First-principles data

α-cristobalite SiO2(101) with 4.9 single silanols per nm², surface O atom (bonded to Si, and to Bi of the adsorbate; 0.4 Å below the adsorbate-free surface's top heavy atom) beside the adsorbed product of the step O-BiCl2* + Sb(SiMe3)3 → O-BiCl(Sb(SiMe3)2)* + SiMe3Cl (earlier: BiCl3 binds at O-H and loses Cl as HCl), coverage 0.61 per nm² by r2SCAN on r2SCAN+rVV10 geometries (remark: the product may have lower forms) => Bader charge of O (ground state) -1.45 e
clean (-111) face of ZrO2 in the monoclinic phase, surface O atom (bonded to 2 Zr, and to O of the adsorbate; 0.1 Å above the adsorbate-free surface's top heavy atom) beside intact adsorbed O3, at a coverage of 0.75/nm² by r2SCAN on r2SCAN+rVV10 geometries (remark: less sure, as electrons probably drifted into a level that the hole pulls down) => Bader charge of O (with the core hole, counting its charge) -0.43 e